At the DFT (PBEsol) level, Zr3TiAu4Al4 (space group C2/m) (remark: doubtful: the cell and its end members may not have kept one structure) shows an energy of mixing from TiAuAl and ZrAuAl in the P63/mmc structure of 6.162 meV/atom.
At the DFT (PBEsol) level, ZrTiAu2Al2 (space group C2/m) (remark: doubtful: the cell and its end members may not have kept one structure) shows an energy of mixing from TiAuAl and ZrAuAl in the P63/mmc structure of -1.534 meV/atom.